Relaxed structures from a DFT study of Te on Sb's site at the Ga core of the 90° Shockley partial in GaSb (F-43m)

They can include metastable forms and reference structures, such as a clean host or a free molecule. Learned potentials proposed many of the starting structures, and made any amorphous part.

The defect in the dipole's cell (Ga288Sb287Te, charge -1), relaxed in r2SCAN:
576
Lattice="21.2393 -21.3152 0.0118 23.7565 21.3152 -0.032 0 0 17.3492" pbc="T T T"
Sb 22.111 -18.207 0.018
Ga 24.584 -17.306 0.015
Sb 24.481 -14.65 0.013
Sb 16.962 -14.65 0.014
Ga 19.47 -13.757 0.018
Ga 26.947 -13.718 0.007
Sb 11.879 -11.105 0.02
Sb 19.44 -11.092 0.014
Sb 26.915 -11.078 0.005
Ga 21.949 -10.207 0.012
Sb 29.42 -7.566 0
Sb 21.986 -7.546 0.014
Ga 16.981 -6.65 0.009
Ga 24.495 -6.652 0.012
Ga 31.912 -6.708 0.018
Ga 9.299 -6.632 0.015
Sb 31.952 -4.068 0.012
Sb 9.205 -3.965 0.016
Sb 17.107 -3.987 0.001
Sb 24.617 -3.993 0.014
Ga 4.142 -3.103 0.016
Ga 19.662 -3.108 0.014
Ga 27.133 -3.096 0.011
Sb 20.017 -0.461 0.019
Sb 41.342 -0.468 -0.019
Ga 1.232 0.451 0.034
Ga 22.543 0.453 0.018
Sb 38.329 3.036 0.002
Sb 22.859 3.102 0.008
Sb 15.524 3.256 -0.003
Ga 33.075 3.916 0.032
Ga 25.388 4.003 0.01
Ga 40.82 3.999 -0.005
Ga 18.008 4.066 0.004
Sb 33.093 6.607 0
Sb 18.069 6.695 0.004
Sb 25.502 6.662 0.004
Ga 28.028 7.54 0.008
Ga 35.628 7.51 -0.006
Ga 20.554 7.573 -0.001
Sb 13.118 10.201 -0.012
Sb 20.573 10.218 -0.001
Sb 28.062 10.206 0
Ga 15.618 11.025 0.001
Ga 23.061 11.112 -0.007
Ga 30.579 11.09 0.007
Sb 15.599 13.647 0.017
Sb 23.021 13.766 -0.012
Sb 30.551 13.762 -0.007
Ga 18.049 14.599 -0.02
Ga 25.512 14.657 -0.012
Sb 25.406 17.313 -0.019
Ga 20.398 18.189 -0.018
Ga 34.451 -3.283 0.124
Sb 3.774 -0.447 0.097
Ga 8.586 0.444 0.073
Ga 15.014 0.69 0.318
Sb 34.901 -0.691 0.473
Ga 12.693 0.757 1.2
Sb 13.227 -3.856 1.995
Sb 37.497 -0.643 2.049
Sb 11.868 3.172 2.037
Ga 13.164 -6.559 2.106
Ga 42.527 0.463 2.144
Ga 7.025 4.057 2.128
Ga 14.28 4.168 2.122
Ga 9.409 7.597 2.1
Sb 21.651 17.289 2.148
Ga 24.117 18.194 2.147
Sb 18.374 -18.2 2.184
Ga 20.86 -17.296 2.187
Sb 20.746 -14.642 2.182
Sb 28.185 -14.619 2.161
Ga 15.645 -13.808 2.184
Ga 23.237 -13.752 2.179
Sb 15.648 -11.114 2.175
Sb 23.201 -11.097 2.177
Sb 30.621 -11.092 2.15
Ga 33.113 -10.263 2.169
Ga 10.62 -10.178 2.194
Ga 18.171 -10.213 2.186
Ga 25.691 -10.194 2.178
Sb 33.101 -7.64 2.182
Sb 10.629 -7.475 2.18
Sb 18.214 -7.538 2.193
Sb 25.724 -7.543 2.179
Ga 35.602 -6.872 2.212
Ga 20.745 -6.659 2.187
Ga 28.219 -6.654 2.171
Sb 5.446 -3.973 2.195
Sb 20.876 -3.995 2.194
Sb 28.323 -4.002 2.18
Ga 37.977 -3.247 2.162
Ga 15.862 -3.063 2.154
Ga 23.409 -3.092 2.186
Ga 30.828 -3.136 2.195
Ga 7.949 -3.027 2.219
Sb 31.086 -0.482 2.202
Sb 16.409 -0.443 2.239
Sb 23.762 -0.445 2.182
Ga 26.338 0.447 2.157
Ga 18.908 0.454 2.214
Sb 34.27 3.004 2.231
Sb 4.589 3.105 2.174
Sb 19.152 3.107 2.176
Sb 26.646 3.1 2.166
Ga 36.922 3.832 2.164
Ga 29.222 3.949 2.181
Ga 21.653 4.005 2.177
Sb 36.879 6.55 2.158
Sb 29.298 6.63 2.167
Sb 21.764 6.66 2.169
Sb 14.35 6.774 2.168
Ga 31.843 7.494 2.194
Ga 16.85 7.569 2.174
Ga 24.266 7.561 2.17
Sb 16.854 10.197 2.182
Sb 24.304 10.221 2.165
Sb 31.865 10.193 2.172
Ga 19.329 11.098 2.166
Ga 26.809 11.113 2.165
Sb 19.286 13.742 2.162
Sb 26.783 13.777 2.16
Ga 21.761 14.64 2.157
Ga 29.29 14.677 2.164
Sb 23.788 20.854 2.156
Sb 35.578 -4.273 2.27
Ga 5.069 0.462 2.253
Sb 7.662 -0.365 2.4
Ga 33.543 0.426 2.404
Te 12.687 -0.396 3.876
Ga 12.047 -3.092 4.242
Ga 38.743 0.398 4.218
Ga 10.664 4.119 4.249
Sb 16.963 -14.663 4.346
Sb 24.482 -14.645 4.348
Ga 19.471 -13.766 4.349
Ga 26.959 -13.746 4.342
Sb 19.445 -11.103 4.347
Sb 26.919 -11.098 4.342
Ga 14.386 -10.172 4.333
Ga 21.953 -10.213 4.346
Ga 29.401 -10.208 4.325
Sb 21.996 -7.554 4.347
Sb 29.415 -7.571 4.339
Sb 14.408 -7.473 4.308
Ga 31.903 -6.717 4.345
Ga 24.501 -6.648 4.347
Sb 24.631 -3.995 4.347
Sb 34.922 -0.694 4.313
Sb 41.312 -0.458 4.284
Ga 1.246 0.461 4.335
Sb 15.433 3.147 4.278
Sb 22.872 3.104 4.34
Sb 38.305 3.05 4.322
Sb 8.205 3.224 4.333
Ga 17.939 3.996 4.338
Ga 25.405 4.001 4.336
Ga 40.811 3.988 4.312
Sb 18.038 6.646 4.341
Sb 10.656 6.745 4.253
Sb 25.517 6.667 4.331
Ga 20.53 7.54 4.336
Ga 35.623 7.488 4.335
Ga 13.127 7.615 4.337
Ga 28.044 7.555 4.329
Sb 13.119 10.235 4.34
Sb 20.559 10.191 4.33
Sb 28.086 10.23 4.327
Ga 23.047 11.094 4.334
Ga 30.611 11.133 4.334
Sb 23.009 13.749 4.328
Sb 30.613 13.826 4.327
Ga 18.051 14.618 4.337
Ga 25.498 14.642 4.326
Sb 25.383 17.297 4.319
Ga 20.412 18.205 4.313
Sb 22.122 -18.2 4.354
Ga 24.595 -17.295 4.355
Sb 11.878 -11.121 4.355
Ga 16.956 -6.619 4.358
Ga 9.381 -6.521 4.359
Sb 31.924 -4.089 4.381
Sb 39.21 -4.054 4.351
Sb 17.051 -3.944 4.371
Sb 9.375 -3.799 4.364
Ga 34.394 -3.254 4.404
Ga 4.109 -3.116 4.353
Ga 19.627 -3.089 4.356
Ga 27.142 -3.092 4.358
Sb 3.757 -0.457 4.357
Sb 27.484 -0.451 4.362
Sb 19.983 -0.442 4.43
Ga 15.241 0.487 4.399
Ga 22.536 0.454 4.366
Sb 30.44 3.043 4.375
Ga 33.046 3.873 4.428
Sb 33.09 6.576 4.387
Ga 15.622 11.046 4.36
Sb 15.602 13.667 4.383
Ga 30.038 0.384 4.485
Ga 8.773 0.65 4.659
Ga 11.023 0.65 5.746
Sb 11.834 3.137 6.377
Ga 9.426 7.59 6.443
Sb 18.355 -18.208 6.518
Ga 20.847 -17.306 6.522
Sb 20.739 -14.648 6.521
Sb 28.188 -14.606 6.523
Ga 15.68 -13.768 6.51
Ga 23.233 -13.758 6.519
Sb 15.664 -11.09 6.497
Sb 23.197 -11.1 6.517
Sb 30.634 -11.089 6.487
Ga 10.618 -10.184 6.522
Ga 18.185 -10.208 6.512
Ga 25.687 -10.195 6.507
Ga 33.117 -10.221 6.515
Sb 33.112 -7.596 6.521
Sb 10.627 -7.483 6.527
Sb 18.226 -7.543 6.509
Sb 25.721 -7.544 6.515
Ga 20.751 -6.663 6.511
Ga 28.217 -6.651 6.509
Ga 13.16 -6.57 6.496
Sb 5.422 -4.006 6.512
Sb 20.878 -4.005 6.509
Sb 28.326 -4.007 6.524
Sb 13.218 -3.866 6.512
Ga 23.407 -3.101 6.51
Ga 37.978 -3.132 6.507
Ga 7.91 -3.048 6.526
Ga 30.792 -3.029 6.524
Sb 23.74 -0.453 6.518
Sb 31.482 -0.493 6.519
Sb 37.698 -0.481 6.462
Ga 26.252 0.463 6.502
Ga 42.536 0.455 6.456
Sb 4.59 3.12 6.514
Sb 19.126 3.092 6.512
Sb 26.623 3.111 6.512
Ga 36.993 3.929 6.513
Ga 14.313 4.024 6.481
Ga 21.642 3.988 6.503
Ga 29.182 3.997 6.513
Ga 7.035 4.073 6.527
Sb 21.759 6.65 6.503
Sb 36.931 6.614 6.502
Sb 14.328 6.669 6.487
Sb 29.278 6.663 6.509
Ga 16.82 7.531 6.511
Ga 24.265 7.544 6.5
Ga 31.819 7.526 6.527
Sb 16.844 10.169 6.524
Sb 24.301 10.205 6.498
Sb 31.856 10.212 6.51
Ga 19.326 11.068 6.5
Ga 26.807 11.093 6.497
Sb 19.295 13.712 6.492
Sb 26.773 13.756 6.492
Ga 21.762 14.643 6.496
Ga 29.277 14.648 6.492
Sb 21.657 17.298 6.486
Ga 24.127 18.205 6.491
Sb 23.835 20.87 6.49
Ga 35.6 -6.768 6.556
Sb 35.576 -4.145 6.582
Ga 15.815 -3.012 6.558
Sb 7.346 -0.428 6.61
Ga 4.862 0.46 6.557
Ga 18.672 0.454 6.585
Sb 34.468 2.989 6.581
Ga 35.076 0.356 6.727
Sb 16.055 -0.351 6.757
Sb 11.073 -0.427 8.24
Ga 29.992 0.385 8.49
Sb 14.438 -7.524 8.644
Sb 39.209 -4.097 8.647
Ga 11.699 -3.022 8.578
Ga 38.928 0.426 8.578
Ga 10.684 4.09 8.564
Sb 10.649 6.718 8.605
Sb 22.117 -18.205 8.692
Ga 24.588 -17.303 8.692
Sb 16.965 -14.644 8.686
Sb 24.486 -14.647 8.686
Ga 19.473 -13.754 8.69
Ga 26.951 -13.713 8.68
Sb 11.872 -11.115 8.695
Sb 19.439 -11.092 8.687
Sb 26.919 -11.072 8.677
Ga 14.394 -10.207 8.668
Ga 21.948 -10.207 8.684
Ga 29.409 -10.198 8.656
Sb 29.428 -7.557 8.673
Sb 21.98 -7.549 8.687
Ga 16.976 -6.653 8.678
Ga 24.487 -6.655 8.681
Ga 31.917 -6.689 8.69
Ga 9.296 -6.633 8.696
Sb 9.203 -3.966 8.702
Sb 17.1 -3.989 8.677
Sb 24.602 -4 8.687
Sb 31.949 -4.049 8.683
Ga 4.145 -3.102 8.697
Ga 19.653 -3.112 8.68
Ga 27.108 -3.093 8.671
Sb 20.001 -0.464 8.679
Sb 27.439 -0.451 8.662
Sb 41.41 -0.47 8.651
Ga 1.258 0.455 8.724
Ga 22.519 0.455 8.666
Sb 30.423 3.041 8.661
Sb 38.339 3.048 8.673
Sb 8.265 3.115 8.665
Sb 22.854 3.102 8.678
Sb 15.524 3.239 8.684
Ga 33.033 3.855 8.698
Ga 25.384 4.003 8.676
Ga 40.829 4.01 8.664
Ga 18.004 4.06 8.682
Sb 33.084 6.566 8.68
Sb 18.069 6.69 8.679
Sb 25.501 6.662 8.676
Ga 28.024 7.543 8.68
Ga 35.611 7.497 8.661
Ga 13.129 7.574 8.651
Ga 20.555 7.569 8.673
Sb 13.122 10.2 8.652
Sb 20.575 10.215 8.673
Sb 28.06 10.208 8.674
Ga 15.61 11.057 8.689
Ga 23.063 11.108 8.667
Ga 30.578 11.088 8.682
Sb 15.584 13.69 8.715
Sb 23.024 13.762 8.663
Sb 30.55 13.76 8.67
Ga 18.055 14.583 8.656
Ga 25.515 14.655 8.664
Sb 25.41 17.312 8.658
Ga 20.405 18.18 8.66
Ga 34.452 -3.283 8.808
Sb 3.796 -0.444 8.781
Ga 8.597 0.44 8.758
Ga 14.939 0.688 9.036
Sb 34.921 -0.697 9.248
Ga 12.657 0.674 10.036
Sb 37.562 -0.643 10.57
Sb 13.226 -3.869 10.691
Sb 11.876 3.162 10.706
Sb 28.187 -14.616 10.831
Sb 15.642 -11.115 10.848
Sb 23.197 -11.098 10.85
Sb 30.626 -11.094 10.818
Ga 33.126 -10.276 10.834
Ga 25.687 -10.198 10.849
Sb 33.113 -7.655 10.836
Sb 25.713 -7.548 10.849
Ga 28.208 -6.662 10.839
Ga 13.167 -6.56 10.776
Sb 28.299 -4.01 10.839
Ga 37.996 -3.247 10.822
Ga 15.854 -3.047 10.824
Sb 31.01 -0.474 10.775
Ga 26.218 0.462 10.817
Ga 42.537 0.472 10.828
Sb 4.591 3.104 10.849
Sb 26.622 3.105 10.845
Ga 36.915 3.836 10.829
Ga 29.199 3.965 10.84
Ga 7.024 4.062 10.803
Ga 14.286 4.159 10.811
Sb 29.287 6.64 10.845
Sb 36.872 6.552 10.826
Sb 21.764 6.658 10.844
Sb 14.352 6.767 10.843
Ga 9.414 7.595 10.771
Ga 16.85 7.565 10.846
Ga 24.265 7.56 10.844
Sb 24.304 10.22 10.84
Sb 31.864 10.188 10.846
Ga 19.333 11.091 10.843
Ga 26.809 11.115 10.841
Sb 19.292 13.735 10.838
Sb 26.785 13.778 10.837
Ga 21.766 14.635 10.834
Ga 29.292 14.68 10.842
Sb 21.658 17.286 10.825
Ga 24.123 18.194 10.825
Sb 23.797 20.854 10.841
Sb 18.381 -18.195 10.854
Ga 20.868 -17.294 10.861
Sb 20.746 -14.641 10.855
Ga 15.642 -13.808 10.854
Ga 23.238 -13.753 10.852
Ga 10.616 -10.175 10.866
Ga 18.166 -10.215 10.858
Sb 10.63 -7.474 10.857
Sb 18.205 -7.54 10.865
Ga 35.592 -6.814 10.927
Ga 20.734 -6.662 10.857
Sb 5.453 -3.97 10.874
Sb 20.856 -3.999 10.867
Ga 23.383 -3.097 10.852
Ga 30.796 -3.134 10.855
Ga 7.957 -3.022 10.913
Sb 16.411 -0.433 10.921
Sb 23.682 -0.445 10.858
Ga 18.904 0.445 10.883
Ga 5.087 0.462 10.936
Sb 34.264 2.981 10.923
Sb 19.153 3.098 10.851
Ga 21.649 4.002 10.851
Ga 31.837 7.488 10.861
Sb 16.856 10.195 10.851
Sb 35.561 -4.191 10.997
Sb 7.678 -0.356 11.094
Ga 33.488 0.41 11.175
Sb 12.671 -0.382 12.557
Ga 12.07 -2.976 12.908
Sb 41.239 -0.465 12.919
Ga 38.661 0.435 12.854
Ga 10.665 4.119 12.902
Sb 10.655 6.744 12.927
Sb 22.121 -18.203 13.03
Ga 24.594 -17.302 13.03
Sb 16.96 -14.657 13.019
Sb 24.475 -14.653 13.022
Ga 19.471 -13.766 13.021
Ga 26.952 -13.761 13.015
Sb 11.876 -11.118 13.027
Sb 19.44 -11.103 13.02
Sb 26.903 -11.118 13.014
Ga 14.386 -10.169 13.008
Ga 21.948 -10.216 13.019
Ga 29.386 -10.249 12.996
Sb 21.984 -7.557 13.019
Sb 29.378 -7.618 13.005
Sb 14.406 -7.473 12.983
Ga 31.877 -6.84 13.004
Ga 24.488 -6.657 13.016
Ga 16.952 -6.615 13.033
Ga 9.383 -6.506 13.033
Sb 31.868 -4.228 12.998
Sb 39.208 -4.061 13.019
Sb 24.603 -4.002 13.015
Sb 17.042 -3.942 13.044
Sb 9.409 -3.793 13.038
Ga 4.111 -3.116 13.029
Ga 19.617 -3.091 13.034
Ga 27.109 -3.106 13.006
Sb 3.757 -0.456 13.035
Sb 27.369 -0.452 13.006
Ga 29.872 0.425 12.954
Ga 1.245 0.459 13.021
Sb 15.437 3.107 12.953
Sb 22.864 3.105 13.02
Sb 30.423 3.052 13.036
Sb 38.309 3.081 12.984
Sb 8.201 3.233 13.005
Ga 17.928 3.982 13.01
Ga 25.392 4.009 13.011
Ga 40.828 3.995 12.982
Sb 18.04 6.633 13.009
Sb 25.513 6.673 13.01
Ga 20.528 7.535 13.012
Ga 35.62 7.493 13.005
Ga 13.127 7.609 13.011
Ga 28.038 7.563 13.006
Sb 13.119 10.228 13.013
Sb 20.561 10.187 13.008
Sb 28.085 10.236 13.005
Ga 15.623 11.032 13.028
Ga 23.048 11.092 13.009
Ga 30.609 11.139 13.004
Sb 23.011 13.748 13.004
Sb 30.618 13.829 13
Ga 18.052 14.608 13.011
Ga 25.5 14.642 13.002
Sb 25.385 17.297 12.997
Ga 20.406 18.199 12.983
Sb 19.973 -0.444 13.111
Ga 15.153 0.438 13.065
Ga 22.513 0.456 13.06
Ga 33.05 3.879 13.105
Sb 33.084 6.58 13.061
Sb 15.607 13.653 13.055
Ga 34.289 -3.303 13.16
Ga 8.785 0.668 13.366
Sb 33.785 -0.706 13.625
Ga 11.068 0.662 14.362
Sb 31.181 -0.666 14.971
Sb 11.818 3.146 15.048
Sb 37.687 -0.494 15.096
Ga 42.46 0.448 15.122
Ga 14.301 4.018 15.133
Ga 9.424 7.581 15.117
Sb 18.347 -18.209 15.193
Ga 20.843 -17.312 15.196
Sb 20.731 -14.654 15.196
Sb 28.184 -14.607 15.199
Ga 15.694 -13.751 15.189
Ga 23.226 -13.767 15.193
Sb 15.668 -11.076 15.174
Sb 23.185 -11.111 15.191
Sb 30.63 -11.1 15.163
Ga 10.62 -10.179 15.196
Ga 18.189 -10.201 15.188
Ga 25.675 -10.217 15.182
Ga 33.116 -10.242 15.193
Sb 25.696 -7.568 15.186
Sb 33.106 -7.621 15.2
Sb 10.63 -7.48 15.197
Sb 18.226 -7.537 15.184
Ga 35.598 -6.808 15.223
Ga 20.752 -6.659 15.189
Ga 28.192 -6.703 15.179
Ga 13.163 -6.56 15.172
Sb 28.252 -4.06 15.182
Sb 5.426 -4.007 15.185
Sb 20.877 -4.002 15.187
Sb 13.214 -3.866 15.162
Ga 30.746 -3.266 15.155
Ga 37.952 -3.158 15.167
Ga 7.916 -3.051 15.18
Ga 23.407 -3.1 15.19
Ga 15.808 -3.015 15.237
Sb 23.741 -0.452 15.207
Ga 4.857 0.458 15.236
Ga 26.253 0.472 15.197
Sb 4.588 3.117 15.189
Sb 19.127 3.092 15.186
Sb 26.616 3.117 15.187
Ga 21.64 3.99 15.184
Ga 29.172 3.997 15.178
Ga 37.029 3.971 15.194
Ga 7.031 4.075 15.197
Sb 36.944 6.645 15.172
Sb 14.328 6.665 15.161
Sb 21.758 6.65 15.182
Sb 29.278 6.664 15.181
Ga 16.822 7.518 15.176
Ga 24.263 7.547 15.179
Ga 31.815 7.54 15.198
Sb 16.85 10.152 15.187
Sb 24.3 10.207 15.176
Sb 31.855 10.222 15.18
Ga 19.325 11.07 15.174
Ga 26.806 11.095 15.175
Sb 19.294 13.717 15.17
Sb 26.773 13.757 15.169
Ga 21.76 14.646 15.168
Ga 29.278 14.649 15.164
Sb 21.652 17.304 15.161
Ga 24.121 18.208 15.163
Sb 23.785 20.869 15.151
Sb 35.563 -4.184 15.268
Sb 7.335 -0.434 15.284
Ga 18.686 0.453 15.271
Sb 34.509 3.049 15.264
Sb 16.086 -0.355 15.403
Ga 35.231 0.465 15.473
Sb 11.049 -0.421 16.869
Ga 11.698 -3.01 17.222
Ga 10.679 4.095 17.231
Ga 14.399 -10.197 17.35
Ga 29.406 -10.206 17.332
Sb 14.44 -7.514 17.321
Sb 39.197 -4.074 17.325
Sb 27.55 -0.455 17.294
Ga 30.143 0.44 17.28
Ga 38.814 0.38 17.323
Sb 8.262 3.117 17.336
Sb 30.473 3.089 17.316
Sb 10.646 6.72 17.286
Ga 13.127 7.576 17.324
